First-principles data

| crystal | case | theory | remark | result |
|---|---|---|---|---|
| amorphous SiO2 with 1.4 × 10¹⁴ free OH groups/cm² | etch step (*O)SiF3 + HF(g) + H2O(g) → *OH + H2O(g) + SiF4(g) (HF breaking the last Si-O back bond, with H2O as the proton's relay; once the site has reacted with 2 HF), initial coordination shell of the reacting Si: 3 F at 1.56, 1.57 and 1.58 Å plus 1 O at 1.59 Å, scissile bond 1.59 Å, supercell area 1.45 nm² | r²SCAN+rVV10 | one patch of a glass that a learned potential made; one site of one small amorphous model; the surface is metastable, as it has a lower form | HOMO level of the slab before the etch step (E_vac = 0) -8.30 eV; vacuum-aligned LUMO level of the starting slab -2.38 eV; vacuum-aligned highest occupied level of the product slab, free of gaseous products -8.03 eV; vacuum-referenced energy of the slab's lowest unoccupied state after reaction and desorption of any volatile product -2.09 eV |
| β-Si3N4(0001) with 6.0 × 10¹⁴ cm⁻² OH and 6.0 × 10¹⁴ cm⁻² NH | inhibitor layer of butanal (bound by butanal + H* → C4H9O*), supercell area 1.50 nm², surface density 0.7 molecules per nm² | r²SCAN+rVV10 | one edge is a state of the slab's back; the slab has a lower form; this layer may not form | vacuum-aligned highest occupied level of the slab -6.19 eV; slab CBM vs. vacuum -1.51 eV |
| (2×1) Si(100) with one hydrogen atom chemisorbed on each atom of the surface dimers | etch step F2(g) → F (on a further Si and a further Si) + F (on a further Si), with the surface's Si-Si and Si-Si parted (the first reaction of F2 near the Si-O back bond of (*O)2(*SiH)SiH; O inserted in two of its back bonds), supercell cross-section 1.18 nm² | r²SCAN+rVV10 | its k-points omit Γ, so the gap may be too wide | HOMO level of the slab before the etch step (E_vac = 0) -5.26 eV; vacuum-aligned LUMO level of the starting slab -3.48 eV |
| amorphous HfO2 with 6.7 OH per nm², after replacing 5.0 OH per nm² by Cl | 1.20 nm² cell | r²SCAN+rVV10 | a rebuilt layer, which a real surface needn't reach; one patch of a glass that a learned potential made | highest occupied energy level of the slab with respect to vacuum -7.72 eV; LUMO level of the slab relative to vacuum -3.43 eV |